DFT results

Ta8Nb2Au (C2/m) | r2SCAN meta-GGA | interband ε2 (0.5 eV): 131 | interband ε2 (0.75 eV): 78 | interband ε2 (1 eV): 53 | interband ε2 (1.25 eV): 37 | interband ε2 (1.5 eV): 27 | interband ε2 (2 eV): 19
Sn3Sb2As (I4/mmm) | r2SCAN+rVV10 | interband ε2 (0.5 eV): 93 | interband ε2 (0.75 eV): 28 | interband ε2 (1 eV): 41 | interband ε2 (1.25 eV): 70 | interband ε2 (1.5 eV): 54 | interband ε2 (2 eV): 28
YScPd4Sn2 (R-3m) | r2SCAN meta-GGA | interband ε2 (3 eV): 8.9 | interband ε2 (5 eV): 12
Y3Ni2Ge4 (C2/m) | r2SCAN meta-GGA | interband ε2 (3 eV): 11 | interband ε2 (5 eV): 11
Sc3RuZn2 (Cmmm) | r2SCAN meta-GGA | interband ε2 (0.5 eV): 67 | interband ε2 (0.75 eV): 31 | interband ε2 (1 eV): 17 | interband ε2 (1.25 eV): 14 | interband ε2 (1.5 eV): 14 | interband ε2 (2 eV): 18
NbPt9Cu2 (P4/mmm) | r2SCAN meta-GGA | interband ε2 (0.5 eV): 100 | interband ε2 (0.75 eV): 70 | interband ε2 (1 eV): 52 | interband ε2 (1.25 eV): 41 | interband ε2 (1.5 eV): 43 | interband ε2 (2 eV): 37
BaNiAl6 (P4/mmm) | r2SCAN meta-GGA | interband ε2 (0.5 eV): 48 | interband ε2 (0.75 eV): 40 | interband ε2 (1 eV): 27 | interband ε2 (1.25 eV): 22 | interband ε2 (1.5 eV): 19 | interband ε2 (2 eV): 19
Pd5Au6 (Cmmm) | r2SCAN meta-GGA | interband ε2 (3 eV): 10 | interband ε2 (5 eV): 4.9